We ran r2SCAN+U on MnFe2O5 (No. 63) and found that its ρ_calc is 4.64 g cm⁻³ and its E_compound − E_competing phases is 49 meV atom⁻¹.
When the (10-11) surface plane of WRe2C2 (No. 194) is calculated with r²SCAN, the γ_surf is 3.74 J/m^2.
We ran r²SCAN on LiTiO2 (No. 26) and found that its width of the photon-energy interval showing hyperbolic behaviour is 0.10 eV, its CIELAB chroma C*ab is 62, its color coordinate L* is 61, its red–green coordinate a* is 3, its CIE b* is 62 and its solar absorptance of a flat surface is 68 %.
We ran r²SCAN on Sr4PtBi2 (No. 122) and found that its volume per atom is 34.7 A^3/atom.